First-principles data

crystal, symmetry, case, functional, result
YSH, "P-6m2, No. 187", "(11-20) biaxial strain, ε = +0.8%", DFT-r2SCAN, calculated direct band gap 2.569 eV
rhombohedral WS2, -, "(0001) biaxial strain, ε = +1.5%", DFT (LDA), strain-induced change in total energy 7.106 meV/atom; mean in-plane stress σ∥ (positive = tensile) 4.489 GPa